Simulation summary

harmonic transition-state theory on RPBE//rev-vdW-DF2 run on bond scission of adsorbed AlF3 that gives AlF2* and F* on ruthenium (0001) finished: log10 k_fwd (s⁻¹) at 200 °C = 2.9, log10 k_fwd (s⁻¹) at 300 °C = 4.7, log10 k_fwd (s⁻¹) at 400 °C = 6.0, log10 of the reverse rate constant in s⁻¹ at 300 °C, per site at unit coverages = 11.7, log₁₀ of the surface reaction probability per collision from the gas phase at 300 °C = -4.9
harmonic transition-state theory on optB88-vdW//rev-vdW-DF2 run on bond scission of adsorbed O3 that gives O2* and O* on iridium (111) (remark: the same calculation in rev-vdW-DF2 missed its lab check on barriers; it probably has a faster way to split; no saddle, as the path falls straight to the products) finished: log10 k_fwd (s⁻¹) at 200 °C = 12.8, log10 k_fwd (s⁻¹) at 300 °C = 12.8, log10 k_fwd (s⁻¹) at 400 °C = 12.7, log10 of the reverse rate constant in s⁻¹ at 300 °C, per site at unit coverages = -5.8, log₁₀ of the surface reaction probability per collision from the gas phase at 300 °C = 0.0
harmonic transition-state theory on RPBE//rev-vdW-DF2 run on H loss from CH3CHCHC* to give CH3CCHC* and H* on the Si-terminated (210) facet of HfSi (axis convention b < c < a) finished: log10 k_fwd (s⁻¹) at 200 °C = 0.4, log10 k_fwd (s⁻¹) at 300 °C = 2.6, log10 k_fwd (s⁻¹) at 400 °C = 4.1, log10 of the reverse rate constant in s⁻¹ at 300 °C, per site at unit coverages = 6.2
harmonic transition-state theory on optB88-vdW//rev-vdW-DF2 run on the reaction SiC* → C* + Si* on Si-terminated tetragonal WSi2(112) (remark: the same calculation in rev-vdW-DF2 missed its lab check on barriers; the surface itself rearranges) finished: log10 k_fwd (s⁻¹) at 200 °C = 1.2, log10 k_fwd (s⁻¹) at 300 °C = 3.3, log10 k_fwd (s⁻¹) at 400 °C = 4.7, log10 of the reverse rate constant in s⁻¹ at 300 °C, per site at unit coverages = 9.8
harmonic transition-state theory on rev-vdW-DF2 run on the reaction HCl* → Cl* + H* on Ni/Si-terminated NiSi(111) precovered with 3.5 Cl per nm², 1.16 nm² cell (remark: this method missed its lab check on clean surfaces' barriers) finished: log10 k_fwd (s⁻¹) at 200 °C = 9.2, log10 k_fwd (s⁻¹) at 300 °C = 9.7, log10 k_fwd (s⁻¹) at 400 °C = 10.0, log₁₀ of the reaction probability per gas-surface collision at 300 °C, without blocking by the layer = -2.5
harmonic transition-state theory on r2SCAN+rVV10//rev-vdW-DF2 run on decomposition of chemisorbed or physisorbed AlH(CH3) to surface-bound Al(CH3) and H on Al/Sc-terminated Al3Sc(111) (remark: the same calculation in rev-vdW-DF2 missed its lab check on barriers; no saddle was found on the path) finished: log10 k_fwd (s⁻¹) at 200 °C = 10.4, log10 k_fwd (s⁻¹) at 300 °C = 11.0, log10 k_fwd (s⁻¹) at 400 °C = 11.4, log10 of the reverse rate constant in s⁻¹ at 300 °C, per site at unit coverages = 9.2
harmonic transition-state theory on r2SCAN+rVV10//rev-vdW-DF2 run on the reaction cyclo[CH2CH2CH2CH2CH]* → cyclo[CH2CH2CH2CHCH]* + H* on Si-terminated C49-TiSi2(021) (axes a < c < b) (remark: the same calculation in rev-vdW-DF2 missed its lab check on barriers; the barrier may be too low, as DFT didn't follow the whole path) finished: log10 k_fwd (s⁻¹) at 200 °C = -2.6, log10 k_fwd (s⁻¹) at 300 °C = 0.0, log10 k_fwd (s⁻¹) at 400 °C = 1.9, log10 of the reverse rate constant in s⁻¹ at 300 °C, per site at unit coverages = 0.3
harmonic transition-state theory on RPBE//rev-vdW-DF2 run on SiH3OH(ads) → SiH3(ads) + OH(ads) on Mo(110) (remark: it probably has a faster way to split) finished: log10 k_fwd (s⁻¹) at 200 °C = 5.1, log10 k_fwd (s⁻¹) at 300 °C = 6.4, log10 k_fwd (s⁻¹) at 400 °C = 7.3, log10 of the reverse rate constant in s⁻¹ at 300 °C, per site at unit coverages = 5.9, log₁₀ of the surface reaction probability per collision from the gas phase at 300 °C = 0.0
harmonic transition-state theory on rev-vdW-DF2 run on bond scission of adsorbed RhCl2 that gives RhCl* and Cl* on rhodium (211) (remark: this method missed its lab check on barriers) finished: log10 k_fwd (s⁻¹) at 200 °C = 11.0, log10 k_fwd (s⁻¹) at 300 °C = 11.3, log10 k_fwd (s⁻¹) at 400 °C = 11.5, log10 of the reverse rate constant in s⁻¹ at 300 °C, per site at unit coverages = 8.2
harmonic transition-state theory on RPBE//rev-vdW-DF2 run on reaction Al(CH3CH(CH2)CH3)(CH2CHCH2)* → Al(CH3CH(CH2)CH3)* + CH2CHCH2* on Al/Rh-terminated RhAl(110) finished: log10 k_fwd (s⁻¹) at 200 °C = 8.8, log10 k_fwd (s⁻¹) at 300 °C = 9.3, log10 k_fwd (s⁻¹) at 400 °C = 9.7, log10 of the reverse rate constant in s⁻¹ at 300 °C, per site at unit coverages = 5.3
harmonic transition-state theory on r2SCAN+rVV10//rev-vdW-DF2 run on CHOH(ads) → CH(ads) + OH(ads) on W(110) (remark: the same calculation in rev-vdW-DF2 missed its lab check on barriers) finished: log10 k_fwd (s⁻¹) at 200 °C = 12.8, log10 k_fwd (s⁻¹) at 300 °C = 12.8, log10 k_fwd (s⁻¹) at 400 °C = 12.9, log10 of the reverse rate constant in s⁻¹ at 300 °C, per site at unit coverages = -9.2
harmonic transition-state theory on optB88-vdW//rev-vdW-DF2 run on decomposition of chemisorbed or physisorbed SiCl2 to surface-bound SiCl and Cl on Co/Si-terminated CoSi(100) (remark: the same calculation in rev-vdW-DF2 missed its lab check on barriers; the saddle has no imaginary mode on a rigid slab) finished: log10 k_fwd (s⁻¹) at 200 °C = 10.2, log10 k_fwd (s⁻¹) at 300 °C = 10.6, log10 k_fwd (s⁻¹) at 400 °C = 10.9, log10 of the reverse rate constant in s⁻¹ at 300 °C, per site at unit coverages = 9.9, log₁₀ of the surface reaction probability per collision from the gas phase at 300 °C = 0.0
harmonic transition-state theory on RPBE//rev-vdW-DF2 run on Ta(NH2)(HF)F* decomposition to Ta(NH2)F* and HF* over the N-terminated (10-11) facet of epsilon-TaN (remark: freeing the products takes more than this barrier; a reactant or product has no intact minimum) finished: log10 k_fwd (s⁻¹) at 200 °C = 13.0, log10 k_fwd (s⁻¹) at 300 °C = 13.1, log10 k_fwd (s⁻¹) at 400 °C = 13.0
harmonic transition-state theory on rev-vdW-DF2 run on SiF2CH3(ads) → CH3(ads) + SiF2(ads) on NiSi2(111) with Si termination (remark: this method missed its lab check on barriers) finished: log10 k_fwd (s⁻¹) at 200 °C = -4.0, log10 k_fwd (s⁻¹) at 300 °C = -1.2, log10 k_fwd (s⁻¹) at 400 °C = 0.7, log10 of the reverse rate constant in s⁻¹ at 300 °C, per site at unit coverages = 1.1
harmonic transition-state theory on rev-vdW-DF2 run on the reaction BO* → B* + O* on Al/Ir-terminated IrAl(110) (remark: this method missed its lab check on barriers) finished: log10 k_fwd (s⁻¹) at 200 °C = -5.8, log10 k_fwd (s⁻¹) at 300 °C = -2.6, log10 k_fwd (s⁻¹) at 400 °C = -0.3, log10 of the reverse rate constant in s⁻¹ at 300 °C, per site at unit coverages = 5.8
harmonic transition-state theory on rev-vdW-DF2 run on reaction Al(C2H5)2* + CuI* → Al(C2H5)2I* + Cu* on the Al-terminated θ-CuAl2(001) surface (remark: this method missed its lab check on barriers) finished: log10 of the forward rate constant in site⁻¹ s⁻¹ at 200 °C and unit coverages = 5.5, log10 of the forward rate constant in site⁻¹ s⁻¹ at 300 °C and unit coverages = 6.6, log10 of the forward rate constant in site⁻¹ s⁻¹ at 400 °C and unit coverages = 7.4
harmonic transition-state theory on RPBE//rev-vdW-DF2 run on COOH_ads → CO2_ads + H_ads on silicon-terminated tetragonal MoSi2(112) finished: log10 k_fwd (s⁻¹) at 200 °C = 12.6, log10 k_fwd (s⁻¹) at 300 °C = 12.7, log10 k_fwd (s⁻¹) at 400 °C = 12.7, log10 of the reverse rate constant in s⁻¹ at 300 °C, per site at unit coverages = 4.7
harmonic transition-state theory on r2SCAN+rVV10//rev-vdW-DF2 run on bond scission of adsorbed CH3N(CH)CH2CN(CH2)CH3 that gives CH3N(CH)CH2CN(CH)CH3* and H* on cobalt (0001) (remark: the same calculation in rev-vdW-DF2 missed its lab check on barriers; its magnetic state may differ from rev-vdW-DF2's; the program warned about an electronic state) finished: log10 k_fwd (s⁻¹) at 200 °C = 5.9, log10 k_fwd (s⁻¹) at 300 °C = 7.2, log10 k_fwd (s⁻¹) at 400 °C = 8.1, log10 of the reverse rate constant in s⁻¹ at 300 °C, per site at unit coverages = 6.7
harmonic transition-state theory on r2SCAN+rVV10//rev-vdW-DF2 run on CHNCH2CH2N(ads) → NCH2CH2N(ads) + CH(ads) on mixed-terminated (Al/Ni) NiAl(110) (remark: the same calculation in rev-vdW-DF2 missed its lab check on barriers) finished: log10 k_fwd (s⁻¹) at 200 °C = 2.9, log10 k_fwd (s⁻¹) at 300 °C = 4.8, log10 k_fwd (s⁻¹) at 400 °C = 6.1, log10 of the reverse rate constant in s⁻¹ at 300 °C, per site at unit coverages = 2.1